DFT results

YbAs (Fm-3m) | DFT (PBEsol) | elastic constant C33: 167 GPa | elastic constant C44: 17.6 GPa | elastic constant C66: 17.6 GPa; vs expt.: C44 47 GPa (NaCl structure, single crystal, Brillouin scattering)